| Formula | Symmetry | Method | Result |
|---|---|---|---|
| Sc3Ni7B2 | R-3m | DFT (r2SCAN) | interband ε2 (3 eV) 12; interband ε2 (5 eV) 7.2 |
| B4ErNi | No. 139 | DFT (r2SCAN) | interband ε2 (0.5 eV) 46; interband ε2 (0.75 eV) 40; interband ε2 (1 eV) 23; interband ε2 (1.25 eV) 21; interband ε2 (1.5 eV) 21; interband ε2 (2 eV) 17 |
| Cu4Mg2Zn3 | No. 12 | DFT (r2SCAN) | interband ε2 (0.5 eV) 80; interband ε2 (0.75 eV) 29; interband ε2 (1 eV) 12; interband ε2 (1.25 eV) 7.4; interband ε2 (1.5 eV) 6.5; interband ε2 (2 eV) 11 |
| SrAg4As2 | P42/mnm | DFT (r2SCAN) | interband ε2 (0.5 eV) 5.7; interband ε2 (0.75 eV) 6.0; interband ε2 (1 eV) 8.6; interband ε2 (1.25 eV) 14; interband ε2 (1.5 eV) 14; interband ε2 (2 eV) 18 |
| Be4CoCu3 | No. 123 | DFT (r2SCAN) | interband ε2 (3 eV) 6.2; interband ε2 (5 eV) 7.9 |
| HfRh2Y | No. 123 | DFT (r2SCAN) | interband ε2 (0.5 eV) 49; interband ε2 (0.75 eV) 28; interband ε2 (1 eV) 20; interband ε2 (1.25 eV) 16; interband ε2 (1.5 eV) 15; interband ε2 (2 eV) 9.9 |
| alpha-PdSn2 | - | DFT (r2SCAN) | interband ε2 (0.5 eV) 56; interband ε2 (0.75 eV) 44; interband ε2 (1 eV) 40; interband ε2 (1.25 eV) 31; interband ε2 (1.5 eV) 31; interband ε2 (2 eV) 31 |
| YCuSn | P63mc | DFT (r2SCAN) | interband ε2 (3 eV) 11; interband ε2 (5 eV) 9.7 |
| Ba3Ir2O7 | No. 139 | DFT (r2SCAN) | interband ε2 (0.5 eV) 5.8; interband ε2 (0.75 eV) 5.3; interband ε2 (1 eV) 0.15; interband ε2 (1.25 eV) 0.30; interband ε2 (1.5 eV) 0.39; interband ε2 (2 eV) 0.52 |
| Cu5Ge2Sr | No. 71 | DFT (r2SCAN) | interband ε2 (0.5 eV) 53; interband ε2 (0.75 eV) 30; interband ε2 (1 eV) 28; interband ε2 (1.25 eV) 23; interband ε2 (1.5 eV) 18; interband ε2 (2 eV) 11 |
| Al2La3Zn | No. 164 | DFT (r2SCAN) | interband ε2 (3 eV) 10; interband ε2 (5 eV) 4.8 |
| Bi4PdPtSr2 | No. 38 | r2SCAN+rVV10 | interband ε2 (3 eV) 9.8; interband ε2 (5 eV) 7.5 |
| Ag2In7La3 | No. 166 | DFT (r2SCAN) | interband ε2 (3 eV) 17; interband ε2 (5 eV) 5.4 |
| Ba3Sn9Bi2 | Immm | DFT (r2SCAN) | interband ε2 (3 eV) 14; interband ε2 (5 eV) 4.6 |
| LaNiSi2 | No. 65 | DFT (r2SCAN) | interband ε2 (0.5 eV) 35; interband ε2 (0.75 eV) 22; interband ε2 (1 eV) 26; interband ε2 (1.25 eV) 25; interband ε2 (1.5 eV) 22; interband ε2 (2 eV) 21 |
| CuGaPd4 | No. 65 | DFT (r2SCAN) | interband ε2 (0.5 eV) 59; interband ε2 (0.75 eV) 35; interband ε2 (1 eV) 33; interband ε2 (1.25 eV) 27; interband ε2 (1.5 eV) 22; interband ε2 (2 eV) 14 |
| C2HfSn2Ti3 | No. 156 | DFT (r2SCAN) | interband ε2 (0.5 eV) 29; interband ε2 (0.75 eV) 39; interband ε2 (1 eV) 23; interband ε2 (1.25 eV) 17; interband ε2 (1.5 eV) 17; interband ε2 (2 eV) 17 |
| Ag2GaSnTe4 | Fmm2 | r2SCAN+rVV10 | interband ε2 (3 eV) 6.8; interband ε2 (5 eV) 9.4 |
| Rh9Si2Y3Zr3 | No. 189 | DFT (r2SCAN) | interband ε2 (3 eV) 15; interband ε2 (5 eV) 11 |
| AgInSn | P1 | DFT (r2SCAN) | interband ε2 (3 eV) 10; interband ε2 (5 eV) 2.9 |
| AuCa2Pd | No. 225 | DFT (r2SCAN) | interband ε2 (3 eV) 5.5; interband ε2 (5 eV) 5.9 |
| CoRuTiZn | No. 99 | DFT (r2SCAN) | interband ε2 (3 eV) 26; interband ε2 (5 eV) 10 |
| AgCu2TeS | P21/m | DFT (r2SCAN) | interband ε2 (0.5 eV) 42; interband ε2 (0.75 eV) 21; interband ε2 (1 eV) 12; interband ε2 (1.25 eV) 7.7; interband ε2 (1.5 eV) 4.0; interband ε2 (2 eV) 1.3 |
| La2IrPt | P-3m1 | DFT (r2SCAN) | interband ε2 (3 eV) 13; interband ε2 (5 eV) 9.5 |
| C2InSbSc4 | No. 187 | DFT (r2SCAN) | interband ε2 (0.5 eV) 18; interband ε2 (0.75 eV) 35; interband ε2 (1 eV) 31; interband ε2 (1.25 eV) 19; interband ε2 (1.5 eV) 15; interband ε2 (2 eV) 12 |
| P2TiY | No. 166 | DFT (r2SCAN) | interband ε2 (3 eV) 12; interband ε2 (5 eV) 9.4 |
| Cu5Pd6Pt | No. 65 | DFT (r2SCAN) | interband ε2 (3 eV) 10; interband ε2 (5 eV) 6.0 |
| Ir6Ga3Sn2B2 | P-62m | DFT (r2SCAN) | interband ε2 (3 eV) 10; interband ε2 (5 eV) 10 |
| Ba7Cl2O15Ru4 | No. 166 | DFT (r2SCAN) | interband ε2 (3 eV) 1.8; interband ε2 (5 eV) 3.5 |
| SbSn2Te | No. 141 | r2SCAN+rVV10 | interband ε2 (3 eV) 10; interband ε2 (5 eV) 2.6 |
| PdSc6Zn5 | No. 65 | DFT (r2SCAN) | interband ε2 (0.5 eV) 49; interband ε2 (0.75 eV) 26; interband ε2 (1 eV) 14; interband ε2 (1.25 eV) 14; interband ε2 (1.5 eV) 17; interband ε2 (2 eV) 14 |
| Mg5Pd2 | Ibam | DFT (r2SCAN) | interband ε2 (0.5 eV) 112; interband ε2 (0.75 eV) 64; interband ε2 (1 eV) 34; interband ε2 (1.25 eV) 18; interband ε2 (1.5 eV) 11; interband ε2 (2 eV) 6.4 |